At the DFT-r2SCAN level, orthorhombic Fe6NiV5 (Immm, no. 71) shows a N(EF) of 0.90 per eV per atom. According to DFT-r2SCAN, NiGaAl4 (I41/amd) has an elastic constant C11 of 156 GPa, an elastic constant C12 of 70.1 GPa, an elastic constant C13 of 68.9 GPa, an elastic constant C33 of 179 GPa, an elastic constant C44 of 75.7 GPa and an elastic constant C66 of 81.0 GPa. At the r2SCAN+U level, monoclinic CuF6HgNa2 (P2_1/c, no. 14) shows a net magnetization of 0.00 μB/atom. At the r2SCAN+U level, orthorhombic MnCmO3 (Pnma, no. 62) shows a b-axis hole mass mh,b of 2.1 m0, a hole mass along the a-axis of 2.6 m0 and an effective mass of holes in the c direction of 4.2 m0. At the r2SCAN+rVV10 level, AgHg2InSe4 (I-42m) shows an abs. cross section per particle volume (small sphere in water, 400–700 nm) of 11 μm²/μm³ and an abs. cross section per particle volume (small sphere in water, 700–1350 nm) of 2.7 μm²/μm³. According to DFT-r2SCAN, Ba2Pd3As (Pmm2) has a volume per atom of 26.2 Å³/atom. According to DFT-r2SCAN, the 193Ir Mössbauer spectrum of IrIn6Ge2 (P-62m) has a δIS (Ir, rel. to Ir metal) of -0.31 mm/s. At the DFT-r2SCAN level, LaYIrO6 (P-31c) shows a distance between the nearest iridium and oxygen atoms of 1.93 angstrom, a distance between the nearest yttrium and oxygen atoms of 2.24 angstrom and a distance between the nearest lanthanum and oxygen atoms of 2.44 angstrom. According to DFT-r2SCAN, TiMo8 (C2/m) has a compression modulus of 254 GPa. According to r2SCAN+rVV10 shifted to the HSE06 gap, triclinic C9H11N3O2 (P-1, no. 2) has a direct absorption onset at α = 1 μm⁻¹ of 4.52 eV, a calculated excess of the optical onset over the energy gap of 0.02 eV, a direct absorption onset at α = 10 μm⁻¹ of 4.53 eV, a direct contribution to the absorption coefficient at 589 nm of 0.00 per μm and an ideal solar conversion efficiency of a 0.5 micron thick PV cell without phonon-assisted absorption of 0.0 %. According to r2SCAN+U, rhombohedral BaF6Pu (R-3m, no. 166) has an average Bader volume per Ba atom of 26.6 Å³, an average Bader volume per Pu atom of 16.6 Å³ and an average Bader volume per F atom of 18.5 Å³. According to DFT-HSE06, monoclinic K2Na2Nb2Nd4O13 (C2/c, no. 15) (remark: 4f levels left out) has a calculated VBM–CBM gap of 5.49 eV.